Computed values

DFT-PBEsol gives H diffusion along the Σ13 (320)[001] symmetric tilt grain boundary in fcc Cu (remark: the same calculation in r2SCAN missed its lab check) an activation energy including any defect formation (along [001]) of 0.29 eV, an activation energy including any defect formation (along [2-30]) of 0.68 eV, an activation energy in the easiest direction minus the bulk's of -0.11 eV and an activation energy in the easiest direction minus the bulk's, plus the segregation energy of -0.37 eV.
DFT (r2SCAN) predicts that Pd diffusion along the Σ7 (21-30)[0001] symmetric tilt grain boundary in hcp Ru (remark: this method missed its lab check) has an activation energy including any defect formation (along [0001]) of 3.14 eV and an activation energy including any defect formation (along [4-510]) of 3.89 eV.